DFT results

1. Ga₂Pt₃Mg₃ (No. 71): hybrid DFT (HSE06) calculated VBM–CBM gap 0.00 eV
2. BiHgBaNa (No. 216), +1.5% biaxial strain parallel to (111), zero out-of-plane strain: SCAN0 calculated VBM–CBM gap 1.73 eV